LAK on r2SCAN geometries predicts that an O atom (bonded to 2 In and 1 Ga; 3.87 Å from the defect) at an O vacancy holding two H (charge 0; as two H on metals; the missing O was bonded to 2 In and 1 Zn; nearest metals In at 2.0 Å, In at 2.1 Å, Zn at 2.2 Å, Ga at 2.9 Å and Zn at 3.3 Å) in InGaZnO₄ (amorphous, quench rate = 3 K/ps) (remark: such values missed their lab check; a learned potential made the glass) has an electric quadrupole coupling constant C_Q of the O-17 nucleus of 5.86 MHz.